{"compound": "neutral Sn atom interacting with a neutral Os atom in vacuum", "system": "different orbitals for different spins, lowest state found", "method": "scalar-relativistic MP2", "remark": "unlike r2SCAN's", "excess of α over β electrons at an interatomic distance of 2 Å": 0.00, "excess of α over β electrons at an interatomic distance of 2.2 Å": 0.00}
{"compound": "neutral H atom interacting with a neutral La atom in vacuum", "system": "different orbitals for different spins, lowest state found", "method": "scalar-relativistic r2SCAN", "excess of α over β electrons at an interatomic distance of 1.2 Å": 0.00, "excess of α over β electrons at an interatomic distance of 1.3 Å": 0.00, "excess of α over β electrons at an interatomic distance of 1.4 Å": 2, "excess of α over β electrons at an interatomic distance of 1.5 Å": 2, "excess of α over β electrons at an interatomic distance of 1.6 Å": 2}
{"compound": "neutral Se atom interacting with a neutral In atom in vacuum", "system": "different orbitals for different spins, lowest state found", "method": "scalar-relativistic MP2", "remark": "unlike r2SCAN's", "excess of α over β electrons at an interatomic distance of 0.6 Å": 1}
{"compound": "neutral O atom interacting with a neutral V atom in vacuum", "system": "different orbitals for different spins, lowest state found", "method": "scalar-relativistic LDA", "remark": "unlike r2SCAN's", "excess of α over β electrons at an interatomic distance of 0.6 Å": 1}
{"compound": "an isolated pair of neutral Ta and Bi atoms", "system": "lowest electronic state found, spin-unrestricted", "method": "scalar-relativistic r2SCAN", "excess of α over β electrons at an interatomic distance of 0.45 Å": 2, "excess of α over β electrons at an interatomic distance of 0.5 Å": 0.00, "excess of α over β electrons at an interatomic distance of 0.6 Å": 0.00, "excess of α over β electrons at an interatomic distance of 0.7 Å": 0.00, "excess of α over β electrons at an interatomic distance of 0.8 Å": 0.00, "excess of α over β electrons at an interatomic distance of 0.9 Å": 0.00}
{"compound": "an isolated pair of neutral Rh and Cd atoms", "system": "lowest electronic state found, spin-unrestricted", "method": "scalar-relativistic r2SCAN", "excess of α over β electrons at an interatomic distance of 0.8 Å": 1, "excess of α over β electrons at an interatomic distance of 0.9 Å": 1, "excess of α over β electrons at an interatomic distance of 1.3 Å": 1, "excess of α over β electrons at an interatomic distance of 1.4 Å": 1, "excess of α over β electrons at an interatomic distance of 1.5 Å": 1, "excess of α over β electrons at an interatomic distance of 1.6 Å": 1}
{"compound": "an isolated pair of neutral Ni and Te atoms", "system": "lowest electronic state found, spin-unrestricted", "method": "scalar-relativistic r2SCAN", "remark": "spin-contaminated, so the true ground state's may differ", "excess of α over β electrons at an interatomic distance of 0.35 Å": 0.00}
{"compound": "neutral He atom interacting with a neutral Li atom in vacuum", "system": "different orbitals for different spins, lowest state found", "method": "scalar-relativistic r2SCAN", "excess of α over β electrons at an interatomic distance of 1.2 Å": 1, "excess of α over β electrons at an interatomic distance of 1.3 Å": 1, "excess of α over β electrons at an interatomic distance of 1.4 Å": 1, "excess of α over β electrons at an interatomic distance of 1.5 Å": 1, "excess of α over β electrons at an interatomic distance of 1.6 Å": 1, "excess of α over β electrons at an interatomic distance of 1.8 Å": 1}
{"compound": "neutral Y atom interacting with a neutral Sb atom in vacuum", "system": "different orbitals for different spins, lowest state found", "method": "scalar-relativistic r2SCAN", "excess of α over β electrons at an interatomic distance of 0.3 Å": 2, "excess of α over β electrons at an interatomic distance of 0.35 Å": 4, "excess of α over β electrons at an interatomic distance of 0.4 Å": 4, "excess of α over β electrons at an interatomic distance of 0.5 Å": 6, "excess of α over β electrons at an interatomic distance of 0.6 Å": 2, "excess of α over β electrons at an interatomic distance of 0.7 Å": 2}
{"compound": "single gas-phase pair of neutral Ru atoms", "system": "different orbitals for different spins, lowest state found", "method": "scalar-relativistic r2SCAN", "remark": "spin-contaminated, so the true ground state's may differ", "excess of α over β electrons at an interatomic distance of 0.45 Å": 2}
{"compound": "neutral Cd atom interacting with a neutral Hf atom in vacuum", "system": "different orbitals for different spins, lowest state found", "method": "scalar-relativistic CCSD(T)", "remark": "unlike r2SCAN's", "excess of α over β electrons at an interatomic distance of 2 Å": 2}
{"compound": "neutral C atom interacting with a neutral Lu atom in vacuum", "system": "different orbitals for different spins, lowest state found", "method": "scalar-relativistic PBE0", "remark": "unlike r2SCAN's", "excess of α over β electrons at an interatomic distance of 0.25 Å": 3}
{"compound": "neutral Rb atom interacting with a neutral Mo atom in vacuum", "system": "different orbitals for different spins, lowest state found", "method": "scalar-relativistic r2SCAN", "remark": "the basis may hold a barely bound electron too tightly", "excess of α over β electrons at an interatomic distance of 0.35 Å": 1}
{"compound": "neutral Al atom interacting with a neutral Pb atom in vacuum", "system": "different orbitals for different spins, lowest state found", "method": "scalar-relativistic r2SCAN", "excess of α over β electrons at an interatomic distance of 2 Å": 1, "excess of α over β electrons at an interatomic distance of 2.2 Å": 3, "excess of α over β electrons at an interatomic distance of 2.4 Å": 3}
{"compound": "neutral O atom interacting with a neutral In atom in vacuum", "system": "different orbitals for different spins, lowest state found", "method": "scalar-relativistic r2SCAN", "excess of α over β electrons at an interatomic distance of 0.5 Å": 1, "excess of α over β electrons at an interatomic distance of 0.6 Å": 1, "excess of α over β electrons at an interatomic distance of 0.7 Å": 1, "excess of α over β electrons at an interatomic distance of 0.8 Å": 1, "excess of α over β electrons at an interatomic distance of 0.9 Å": 1, "excess of α over β electrons at an interatomic distance of 1 Å": 1}
{"compound": "neutral Rb atom interacting with a neutral Ba atom in vacuum", "system": "different orbitals for different spins, lowest state found", "method": "scalar-relativistic r2SCAN", "remark": "spin-contaminated, so the true ground state's may differ", "excess of α over β electrons at an interatomic distance of 3.25 Å": 1, "excess of α over β electrons at an interatomic distance of 3.5 Å": 1, "excess of α over β electrons at an interatomic distance of 3.75 Å": 1}